Computed values

We ran vdW-DF2 on rock-salt NbC [Fm-3m] and found that its bulk modulus is 259 GPa. Experimentally, it has a bulk modulus of 311 GPa (NaCl type).